When AgSb2 in P-3m1, No. 164 (using the CdSb2 cell parameters) is calculated with PBEsol+D3, the theoretical band gap is 0.00 eV.
When Ca2Al2O5 in Fmmm is calculated with HSE06, the theoretical band gap is 5.19 eV.
When RbHI2 in I4/mcm, No. 140 (using the CsHI2 cell parameters) is calculated with sX-LDA, the theoretical band gap is 4.17 eV.
When Mo2CuRh in Pmm2 is calculated with HSE06, the theoretical band gap is 0.00 eV.